First-principles data

4H-CSi in No. 186, V<sub>Si</sub>-As<sub>Si</sub> associate, hexagonal and quasi-cubic Si sites, net spin 2 μB at charge +1 and 3 μB at charge 0, metastable configuration at charge +1 by r2SCAN (remark: the same atoms are lower as another defect; may be a broken-symmetry spin state; the spin is unsure) → mass-weighted displacement ΔQ between the charge states (+1/0) 0.77 amu^½ Å, largest displacement of an atom between the charge states (+1/0) 0.10 Å
cubic NTi in No. 225, C<sub>i</sub> center, kick-out configuration with C on the N site, in equilibrium with 1 bar CH<sub>4</sub> and 1 bar H<sub>2</sub>, provided no compound precipitates by r²SCAN+rVV10 on rescaled r²SCAN geometries (remark: not checked against measurements) → log10 of the solubility in C atoms per host atom (100 °C) -82.5, log10 of the solubility in C atoms per host atom (400 °C) -43.1, log10 of the solubility in C atoms per host atom (800 °C) -24.6